Calculated properties

LiCuSe (P6<sub>3</sub>/mmc, hexagonal); vdW-DF3-opt2; electron effective mass 0.07 m_e
TaAg<sub>5</sub> (C2/m, monoclinic); SOGGA; enthalpy of formation 0.2 eV/atom